Task: estimate the AM05 result for Ba4Si2Se3S5 [P1] (remark: doubtful: it includes the strain energy of another functional's geometry).
Answer: energy of mixing from Ba2SiSe4 and Ba2SiS4 in the P21/m structure 17.16 meV/atom